First-principles data

* Ni6BAs2 (P-62m): r2SCAN volume 10.8 Å3/atom
* KPbInCl6 (P-31c): r2SCAN+rVV10 volume 30.5 Å3/atom
* Ca3Pd7Ga4 (C2/m): r2SCAN volume 17.9 Å3/atom
* Ra2CuCl6 (P21/c): r2SCAN+U+rVV10 volume 28.8 Å3/atom